Computed values

According to HSE06 band edges on the r2SCAN+rVV10 line-up, an MFM capacitor at 0 V (ferroelectric: Pca21 Hf₀.₅Zr₀.₅O₂ (111), both electrodes: Ir (111)) (6 cation planes thick, ordered alloy, fcc Ir strained to fit the film, abrupt single-domain model, polarization counted from cubic fluorite, with 1/2 O added and 1/2 H added for each outermost cation at its top interface, polarized away from the top interface) (remark: this method missed its lab check) has a φBn at the interface where P points from the electrode into the film of 3.01 eV, a Φn (P pointing toward the interface) of 2.76 eV, a Schottky barrier for holes ΦBp (P away from the contact) of 2.74 eV and an EF − EV at the interface that the polarisation points towards of 3.00 eV. At the PBEsol on r2SCAN+rVV10 geometries level, the Mo(110)/w-Al₀.₆₇Sc₀.₃₃N(0001)/Mo(110) capacitor in short circuit (8 cation planes thick, ordered alloy with zigzag chains of the rarer cation, bcc Mo strained to fit the film, single domain, with Si in place of all the outermost cations at its top interface, polarized toward the top interface) (remark: the same calculation in HSE06 missed its lab check) shows a φBn at the interface where P points from the electrode into the film of 0.80 eV, a Φn (P pointing toward the interface) of 1.72 eV, a Schottky barrier for holes ΦBp (P away from the contact) of 2.09 eV and an EF − EV at the interface that the polarisation points towards of 1.17 eV. At the spin-polarized r2SCAN+rVV10 on geometries relaxed without spin level, a shorted capacitor of polar (Pca21) Hf0.5Zr0.5O2 (001) between Ti-ended TiN(111) electrodes (8 cation planes thick, ordered alloy, rock-salt TiN strained to fit the film, abrupt single-domain model, polarization counted from cubic fluorite, with Zr in place of all the outermost cations at its top interface, polarized toward the top interface) (remark: the same calculation in HSE06 missed its lab check; electrons in the film probably pin an interface's barrier) shows a φBn at the interface where P points from the electrode into the film of 0.78 eV, a Φn (P pointing toward the interface) of 0.35 eV, a Schottky barrier for holes ΦBp (P away from the contact) of 3.81 eV and an EF − EV at the interface that the polarisation points towards of 4.25 eV. According to LDA on r2SCAN+rVV10 geometries, a ferroelectric o-phase (Pca21) Hf₀.₅Zr₀.₅O₂ (001) layer between two grounded Ta-terminated TaN (111) contacts (thickness 8 cation planes, ordered alloy, NaCl-type TaN strained to the film, abrupt single-domain model, cubic fluorite as the polarization reference, top interface with 1/2 additional H per outermost cation, polarization up (toward the top)) (remark: the same calculation in HSE06 missed its lab check; an electrode reconstructed) has a φBn at the interface where P points from the electrode into the film of 0.80 eV, a Φn (P pointing toward the interface) of 0.83 eV, a Schottky barrier for holes ΦBp (P away from the contact) of 3.21 eV and an EF − EV at the interface that the polarisation points towards of 3.18 eV. At the TASK on r2SCAN+rVV10 geometries level, a capacitor stack at 0 V (film: wurtzite Al₀.₆₇Sc₀.₃₃N (0001), both electrodes: Ru (0001)) (single-domain film 10 cation planes thick, atomically sharp interfaces, less abundant cation ordered in zigzag chains, hexagonal close-packed ruthenium strained to match the film) (remark: the same calculation in HSE06 missed its lab check) shows a φBn at the interface where P points from the electrode into the film of 1.83 eV, a Φn (P pointing toward the interface) of 2.15 eV, a Schottky barrier for holes ΦBp (P away from the contact) of 2.15 eV and an EF − EV at the interface that the polarisation points towards of 1.82 eV. At the HSE06 band edges on the r2SCAN+rVV10 line-up level, a shorted capacitor of polar (Pca21) Hf0.5Zr0.5O2 (001) between Mo(110) electrodes (8 cation planes thick, ordered alloy, bcc Mo strained to fit the film, single domain, polarization counted from cubic fluorite, with Sn in place of all the outermost cations at its top interface, polarized away from the top interface) (remark: this method missed its lab check; an interface reacted) shows a φBn at the interface where P points from the electrode into the film of 2.80 eV, a Φn (P pointing toward the interface) of 1.92 eV, a Schottky barrier for holes ΦBp (P away from the contact) of 2.95 eV and an EF − EV at the interface that the polarisation points towards of 3.83 eV. At the PBEsol on r2SCAN+rVV10 geometries level, a ferroelectric Pca2_1 Hf₀.₅Zr₀.₅O₂(001) film sandwiched between W(110) electrodes under short-circuit conditions (8 cation planes thick, ordered alloy, bcc W strained to fit the film, abrupt single-domain model, polarization counted from cubic fluorite, with Hf in place of all the outermost cations at its top interface, polarized toward the top interface) (remark: the same calculation in HSE06 missed its lab check) shows a φBn at the interface where P points from the electrode into the film of 1.28 eV, a Φn (P pointing toward the interface) of 1.69 eV, a Schottky barrier for holes ΦBp (P away from the contact) of 2.77 eV and an EF − EV at the interface that the polarisation points towards of 2.36 eV. At the TASK on r2SCAN+rVV10 geometries level, a ferroelectric Pca2_1 ZrO₂(001) film sandwiched between W(110) electrodes under short-circuit conditions (8 cation planes thick, bcc W strained to fit the film, abrupt single-domain model, polarization counted from cubic fluorite, with 1/2 O added and 1/2 H added for each outermost cation at its top interface, polarized away from the top interface) (remark: the same calculation in HSE06 missed its lab check) shows a φBn at the interface where P points from the electrode into the film of 1.78 eV, a Φn (P pointing toward the interface) of 2.23 eV, a Schottky barrier for holes ΦBp (P away from the contact) of 3.33 eV and an EF − EV at the interface that the polarisation points towards of 2.88 eV. At the LDA on r2SCAN+rVV10 geometries level, a short-circuited TiN(111)/Al₀.₆₇Sc₀.₃₃N(0001)/TiN(111) capacitor with a wurtzite film and Ti-terminated electrodes (8 cation planes thick, ordered alloy with zigzag chains of the rarer cation, rock-salt TiN strained to fit the film, single domain, with Ga in place of all the outermost cations at its top interface, polarized toward the top interface) (remark: the same calculation in HSE06 missed its lab check; the electrode is strained by up to 5.6%; an interface reacted) shows a φBn at the interface where P points from the electrode into the film of 0.33 eV, a Φn (P pointing toward the interface) of 0.37 eV, a Schottky barrier for holes ΦBp (P away from the contact) of 2.36 eV and an EF − EV at the interface that the polarisation points towards of 2.32 eV. At the LDA on r2SCAN+rVV10 geometries level, ferroelectric t-PbZr₀.₅Ti₀.₅O₃(001) (P4mm) between (001)-oriented gold plates with no voltage across them (17 cation planes thick, ending in PbO, ordered alloy, fcc Au strained to fit the film, abrupt single-domain model) (remark: the same calculation in HSE06 missed its lab check) shows a φBn at the interface where P points from the electrode into the film of 1.88 eV, a Φn (P pointing toward the interface) of 0.78 eV, a Schottky barrier for holes ΦBp (P away from the contact) of 0.48 eV and an EF − EV at the interface that the polarisation points towards of 1.58 eV. At the TASK on r2SCAN+rVV10 geometries level, a ferroelectric Pca2_1 HfO₂(111) film sandwiched between Ru(0001) electrodes under short-circuit conditions (6 cation planes thick, hcp Ru strained to fit the film, abrupt single-domain model, polarization counted from cubic fluorite, with 1 O added for each outermost cation at its top interface, polarized toward the top interface) (remark: the same calculation in HSE06 missed its lab check) shows a φBn at the interface where P points from the electrode into the film of 2.66 eV, a Φn (P pointing toward the interface) of 3.67 eV, a Schottky barrier for holes ΦBp (P away from the contact) of 3.18 eV and an EF − EV at the interface that the polarisation points towards of 2.16 eV.